r²SCAN+rVV10 run on ZrO2 (Pca2₁) doped with Sn at 6.25% of the cation sublattice, on a (111) polar-phase template at -2% epitaxial strain, in its own energetically favored orientation, one Zr30Sn2O64 quasirandom configuration finished: mean Bader charge of Sn = 2.61 e, mean Bader charge of Zr = 2.69 e, mean Bader charge of O = -1.34 e
r²SCAN+rVV10 run on HfO2 (Pca2₁) doped with Sn at 6.25% of the cation sublattice, (001) epitaxial film, 0% biaxial strain, alloy modeled by one Hf30Sn2O64 SQS finished: mean Bader charge of Sn = 2.60 e, mean Bader charge of Hf = 2.73 e, mean Bader charge of O = -1.36 e